Calculated properties

formula & space group & case & functional & remark & result \\
\hline
BaSrTi2O6 & Pm & +0.8% biaxial strain in the (100) plane & MACE-MPA-0 (machine-learned potential) & - & ΔE vs. the undeformed cell 0.870 meV/atom; average in-plane stress (tensile positive) 1.295 GPa \\
Fe₃Pt & Pm3̄m & - & SevenNet-l3i5 (machine-learned potential) & - & average volume per atom 13 Å³/atom \\
ordered ScGa₀.₅Al₀.₅O₃ & P6̄m2 & - & DFT-PBE & - & conduction-band effective mass 0.58 mₑ \\
HfNb2CN2 & P3m1 & -1% biaxial strain in the (11-20) plane & DFT-r2SCAN & - & lattice parameter a 3.150 Å; lattice parameter c 7.666 Å; ρ_calc 10.11 g cm⁻³; ⟨d_NN⟩ 2.203 Å; minimum first-shell coordination distance d_min of N 2.175 Å; longest N–X distance (X = first-shell neighbor) 2.257 Å \\
ordered AlAs₀.₅Sb₀.₅ & R3m & +1% uniaxial strain parallel to [112̄0] & PET-MAD-S 1.6 (machine-learned potential) & without LO-TO splitting & ω_max(Γ) 353 cm-1 \\
NaAlI4 & - & sheet & PBE0@PBE & - & calculated energy band gap 3.4 eV \\
O₅TaV & P2₁/m & - & optB88-vdW & doubtful: the cell's symmetry or starting geometry may have kept it from a lower structure & conduction-band effective mass 1.59 mₑ \\
Al₂NP & R3m & -0.75% uniaxial strain parallel to [0001] & DFT-PBE & - & calculated energy band gap 0.0 eV \\